{"compound": "C", "space_group": "Fmmm, no. 69", "system": "+2% uniaxial deformation along [100], cell otherwise fixed", "method": "rev-vdW-DF2", "lowest zone-centre optic mode frequency (negative when imaginary) [cm^-1]": 855.4}
{"compound": "Cd2ZnS3", "space_group": "Imm2", "system": "at 3 GPa", "method": "r2SCAN+D4", "lowest zone-centre optic mode frequency (negative when imaginary) [cm^-1]": 45.77, "relative permittivity ε_r (electronic contribution, averaged over directions)": 5.495, "mean long-wavelength refractive index": 2.344}
{"compound": "InAlPSb", "space_group": "P4̄m2, no. 115", "system": "at the lattice parameters of InAlAsSb", "method": "MACE-MPA-0 (machine-learned potential)", "lowest zone-centre optic mode frequency (negative when imaginary) [cm^-1]": 54.55}
{"compound": "B₄NPAs₂", "space_group": "P4̄2m, no. 111", "method": "GFN1-xTB (tight binding)", "lowest zone-centre optic mode frequency (negative when imaginary) [cm^-1]": 207.0}